DFT results

Task: estimate the r2SCAN result for the In$_\text{Sn}$–Y$_\text{Sn}$ pair in tetragonal tin(II) oxide (charge 0) (remark: such values missed their lab check, which had only other elements).
Answer: initial-state Sn 3d binding-energy shift from the perfect crystal (one atom 3.2 Å from the defect's centre) 0.10 eV, initial-state Sn 3d binding-energy shift from the perfect crystal (one atom 3.8 Å from the defect's centre) 0.05 eV, initial-state Sn 3d binding-energy shift from the perfect crystal (one atom 4.2 Å from the defect's centre) 0.14 eV, initial-state Sn 3d binding-energy shift from the perfect crystal (mean over 2 atoms 4.6 Å from the defect's centre) 0.03 eV, initial-state Sn 3d binding-energy shift from the perfect crystal (one atom 4.7 Å from the defect's centre) -0.08 eV and initial-state Sn 3d binding-energy shift from the perfect crystal (one atom 4.8 Å from the defect's centre) -0.07 eV